First-principles data

EtCpH adsorbed on the Ru(10-15) surface, EtCpH: 1-ethylcyclopentadiene by rev-vdW-DF2 => change in zero-point energy upon adsorption -0.02 eV, Bader charge on the adsorbate (net) -0.26 e, ΔΦ upon adsorption (1 adsorbate per 1.35 nm²) -0.66 eV, harmonic ν$_{max}$ of the adsorbate 3096 cm^-1
CH$_3$CCH adsorbed on C49 TiSi$_2$(021) with Si termination (a < c < b setting) by rev-vdW-DF2 => change in zero-point energy upon adsorption 0.08 eV, Bader charge on the adsorbate (net) -1.49 e, ΔΦ upon adsorption (1 adsorbate per 1.36 nm²) -0.36 eV, harmonic ν$_{max}$ of the adsorbate 3004 cm^-1